Calculated properties

Calculations on the reaction O-H* + Mo(cht)(CO)3 → O-Mo(CO)3(cht·H)* (Mo(cht)(CO)3 = tricarbonyl(cycloheptatriene)molybdenum) at a full inhibitor layer of bis(dimethylamino)dimethylsilane (bound by SiMe2(NMe2)2 + H* → SiC4H12N* + C2H7N; 2.1 per nm²), less one molecule per cell, on a-SiO2 (4.1 OH/nm²) (1.45 nm² cell, gas at 10 Pa) with transition-state theory on optB88-vdW//r²SCAN+rVV10 (remark: not checked against measurements; a lower path may exist; one patch of a glass that a learned potential made; the reference layer relaxed to a lower form; the slab has a lower form; with estimated vibrations) yield a kB T² d ln k/dT for the reaction from the adsorbed state at 250 °C of 1.40 eV, a log10(k/s⁻¹) from the adsorbed state at 250 °C of -0.9, a log10 of the rate constant of the reverse reaction in s⁻¹ at 250 °C of 4.9 and a log10 of the forward rate per site in s⁻¹ at 250 °C, ignoring the reverse reaction of -5.8.